Simulation summary

[LDA] tetragonal GaAl2N3 (I4/mmm, No. 139), -2.25% biaxial strain in the (100) plane, other dimensions held: energy relative to the unstrained cell = 19.44 meV/atom, mean in-plane stress, positive in tension = -17.15 GPa
[PBEsol] rhombohedral ordered Ga0.25In0.75N (R-3m, No. 166) (remark: without LO-TO splitting): top optical phonon = 561 cm-1